Simulation summary

Within PBE0-D3(BJ), the gas-phase reaction Cu(hfac)(C2H4) → Cu(hfac) + C2H4 (hfac: hexafluoroacetylacetonato) is found to have a Cu-C bond distance to the departing ligand in the reactant complex of 1.973 angstrom, a total Wiberg-Mayer bond index to the leaving ligand of 0.81, a total Bader charge of the departing ligand in the reactant complex of -0.02 e and an electronic dissociation energy to frozen fragments of 205 kJ/mol.